First-principles data

crystal  case  method  Ir-Ir bond length (min) [Å]  length of the longest iridium–iridium bond [Å]  interatomic distance of the Ir-S bond (substrate to adsorbate) [Å]
bare Ir(111)  surface Ir atom (bonded to 9 Ir, and to S of the adsorbate; 0.1 Å above the adsorbate-free surface's top heavy atom) beside intact adsorbed BuSH, coverage 0.98 per nm²  r²SCAN+rVV10  2.73  2.77  2.31